DFT results

crystal; symmetry; case; theory; remark; surface energy [J/m²]
hexagonal Mg2Cu3P; P63/mmc; (10-10) surface plane, 8.6 Å film; HISS; doubtful: it includes the strain energy of another functional's geometry; 1.03
orthorhombic V5Mn6Ge; Cmmm; (010) surface plane, 6.0 Å film; r2SCAN+rVV10; doubtful: it includes the strain energy of another functional's geometry; 2.62